r2SCAN meta-GGA gives scandium silver oxide (Sc3AgO) (space group Cmcm, no. 63) a formation energy of -1.40 eV atom⁻¹.

r2SCAN+rVV10 predicts that KBaI3 (space group Cmcm) has a formation energy of -1.88 eV atom⁻¹.

r2SCAN+U predicts that EuGe2VO7 (space group C2, no. 5) has a formation energy of -2.39 eV atom⁻¹.

r2SCAN+U gives CaNiSbO9P2 (space group Pnma, no. 62) a formation energy of -2.30 eV atom⁻¹.

r2SCAN meta-GGA gives CaRu2AsP (space group I4mm) a formation energy of -0.89 eV atom⁻¹.

r2SCAN+rVV10 predicts that (NH4)2SO3·H2O (space group P2_1/c, no. 14) has a formation energy of -0.83 eV atom⁻¹. Measurements on it find a formation enthalpy of -284.22 kcal/mol for (NH4)2SO3(H2O) (298 K).

r2SCAN meta-GGA gives calcium platinum silver silicide (Ca2Pt4AgSi3) (space group P-4m2, no. 115) a formation energy of -0.86 eV atom⁻¹.

r2SCAN meta-GGA gives the Pt-Cu-Zn compound Pt2CuZn8 (space group Immm, no. 71) a formation energy of -0.30 eV atom⁻¹.

r2SCAN meta-GGA predicts that strontium calcium silver silicide (SrCaAgSi3) (space group Fmmm, no. 69) has a formation energy of -0.52 eV atom⁻¹.

r2SCAN+U predicts that potassium cerium bromide (KCe3Br8) (space group C2/m, no. 12) has a formation energy of -2.08 eV atom⁻¹.

r2SCAN meta-GGA predicts that the Sr-Sc-Au-Zn compound SrScAu4Zn2 (space group R-3m, no. 166) has a formation energy of -0.57 eV atom⁻¹.

r2SCAN meta-GGA gives the Ca-Ir compound Ca13Ir2 (space group P-1, no. 2) a formation energy of -0.17 eV atom⁻¹.

r2SCAN+U gives zinc nickel gold oxide (ZnNiAu2O6) (space group C2/c, no. 15) a formation energy of -0.57 eV atom⁻¹.

r2SCAN meta-GGA predicts that Zn2GaAl (space group Pmma) has a formation energy of 0.06 eV atom⁻¹.

r2SCAN meta-GGA gives cesium cadmium tin fluoride (Cs2CdSnF6) (space group P4/mmm, no. 123) a formation energy of -2.65 eV atom⁻¹.

r2SCAN+rVV10 predicts that NbBr2Cl2 (space group Immm, no. 71) has a formation energy of -1.35 eV atom⁻¹.

r2SCAN+U gives FrZnCrF6 (space group Imma) a formation energy of -2.96 eV atom⁻¹.

r2SCAN+rVV10 predicts that MnN2O2 (space group P21/m) has a formation energy of -1.17 eV atom⁻¹.

r2SCAN meta-GGA predicts that scandium iron nickel carbide (ScFeNi2C) (space group P4/mmm, no. 123) has a formation energy of -0.20 eV atom⁻¹.

r2SCAN meta-GGA predicts that the Ca-Mg-Ni compound Ca5Mg2Ni2 (space group Cmce, no. 64) has a formation energy of 0.01 eV atom⁻¹.

r2SCAN meta-GGA predicts that the Y-Cu compound Y3Cu (space group Cmcm, no. 63) has a formation energy of -0.09 eV atom⁻¹.

r2SCAN meta-GGA gives NaLaScSbO6 (space group Pc) a formation energy of -2.83 eV atom⁻¹.

r2SCAN+rVV10 gives C3S2Cl4 (space group P2_1/c, no. 14) a formation energy of -0.07 eV atom⁻¹.

r2SCAN meta-GGA predicts that Ir5CuGa4 (space group P4/mmm) has a formation energy of -0.34 eV atom⁻¹.